PET-OMat-S (machine-learned potential) run on F₄MnO₂Ta (P4/mmm, No. 123), 2 + 2 superlattice (remark: not the ground state) finished: volume per atom = 15.6 Å^3/atom
BLYP run on Re2AlGaSi2 (P21/m), 2 + 2 superlattice finished: volume per atom = 14.5 Å^3/atom
r2SCAN meta-GGA run on Ba₄GaHg₃ (Pmm2, No. 25) finished: volume per atom = 37.3 Å^3/atom
PET-MAD-S 1.6 (machine-learned potential) run on HgP₂ (P6₃/mmc, No. 194) finished: volume per atom = 23.2 Å^3/atom
DFT (PBEsol) run on Ge₂Ni (Pnnm, No. 58) finished: volume per atom = 15.1 Å^3/atom
DFT (PBEsol) run on Al₂LaO₆Sc (P4/mmm, No. 123), 2 + 2 superlattice finished: volume per atom = 10.1 Å^3/atom
HSE06 hybrid DFT run on Sc3CuPt (P2/c), 2 + 2 superlattice finished: volume per atom = 20.4 Å^3/atom
PET-OMat-S (machine-learned potential) run on Mn₂Ni₃Pt (P4/mmm, No. 123) finished: volume per atom = 12.5 Å^3/atom